CsSb₂F₇ (C2/c)
functional: r2SCAN meta-GGA
energy of formation: -2.66 eV per atom

Ti₂Ta₃Si₃ (P6₃/mcm)
functional: r2SCAN meta-GGA
energy of formation: -0.68 eV per atom

BaGa2Te4 (Cccm)
functional: r²SCAN+rVV10
energy of formation: -0.93 eV per atom

Ba₃Ti₂Tc₂O₁₁ (C2/m)
functional: r²SCAN+U
energy of formation: -2.87 eV per atom

AgMn₂FeSe₄ (P4̄2m)
functional: r2SCAN meta-GGA
energy of formation: -0.62 eV per atom

double perovskite Ba₂YSbO₆ (Fm3̄m)
functional: r2SCAN meta-GGA
energy of formation: -2.95 eV per atom

LaYNi₂C₄ (Amm2)
functional: r2SCAN meta-GGA
energy of formation: -0.40 eV per atom

La₃Ti₄O₁₂ (Amm2)
functional: r2SCAN meta-GGA
energy of formation: -3.56 eV per atom

MnNbI6 (P-31m)
functional: r²SCAN+U+rVV10
energy of formation: -0.65 eV per atom

Mn6Ge11O28 (P-1)
functional: r²SCAN+U+rVV10
energy of formation: -1.93 eV per atom

KRhHg3 (Pm-3m)
functional: DFT (PBE)
energy of formation: -0.18 eV per atom

NaBC₅ (Pm)
functional: r2SCAN meta-GGA
energy of formation: -0.09 eV per atom

BaPdO₂ (P4/mmm)
functional: r2SCAN meta-GGA
energy of formation: -1.76 eV per atom

Rb2CrF6 (P-3m1)
functional: DFT (PBE)
energy of formation: -2.75 eV per atom

CsWMoCl₇ (P2₁)
functional: r²SCAN+U+rVV10
energy of formation: -1.43 eV per atom

BeSiTe₃ (C2/m)
functional: r²SCAN+rVV10
energy of formation: -0.16 eV per atom